Computed values

Compound; System; Method; Remark; C11 [GPa]; C22 [GPa]; C33 [GPa]; C23 [GPa]; C13 [GPa]; C12 [GPa]
Hf0.5Zr0.5O2 in space group Pca2₁ (No. 29); (001) film at -1% biaxial strain, one quasi-random Hf16Zr16O64 cell, single domain, axis 1 the long one and 3 along the polarization as counted from fluorite; r²SCAN+rVV10; not checked against measurements; 436; 411; 408; 141; 131; 181
La/Ta co-substituted Pca2₁ HfO2 (La on 6.25% of cation sites, Ta on 6.25% of cation sites); stress-free, one quasi-random Hf28La2Ta2O64 cell, single domain, axis 1 the long one and 3 along the polarization as counted from fluorite; r²SCAN+rVV10; not checked against measurements; 372; 400; 378; 135; 113; 150